Calculated properties

AlIrMo6 (space group Pm-3, cubic) by PET-MAD-S 1.6 (machine-learned potential) → longitudinal sound speed in the polycrystalline material 5.713 km s⁻¹, S-wave velocity of the polycrystalline material 3.277 km s⁻¹, Debye temperature Θ_D from the average sound velocity 437.3 K
Al2ZnMo (space group I-4m2, tetragonal) by HSE → B_0 150 GPa
NbZr2C3 (space group I4/mmm, tetragonal) by r2SCAN+rVV10 → density of states within about 0.2 eV of the Fermi energy 0.238 states/eV per atom
AlB2P2As (space group I-4m2) by HSEsol → calculated minimum direct band gap 1.409 eV
Zn2SeTe (space group P3m1) by r²SCAN → electron effective mass m* 0.13 m0
Cs2Se (space group Fm-3m, cubic) by HSE → calculated energy gap 2.63 eV
Hg3Mg2S4Se (space group R3m, rhombohedral) by r2SCAN+SOC → calculated energy gap 0.32 eV
Mg3Te2S (space group Cc), +0.75% biaxial strain in the (001) plane by r²SCAN → length of lattice vector a 7.633 Å, b-axis length 13.25 Å, lattice parameter c 7.510 Å, theoretical density 3.338 g/cm3, average nearest-neighbour interatomic distance 2.585 Å, distance from magnesium to the closest atom in its first coordination shell 2.485 Å
Zn5CdS3Te3 (space group P3m1, trigonal) by HSE → calculated minimum direct band gap 0.616 eV
AgLaBaS3 (space group Cmcm, orthorhombic), -1.5% uniaxial deformation along [001] by vdW-DF-C09 → calculated minimum direct band gap 2.013 eV
HgPb4Se2Te3 (space group R3m, rhombohedral) by GGA-PBEsol → formation energy per atom -0.34 eV per atom
Cu2Hg2Sc2TeS5 (space group P1) by r²SCAN → lowest q = 0 optical phonon frequency ν_opt (minus sign if imaginary) 27.72 cm^-1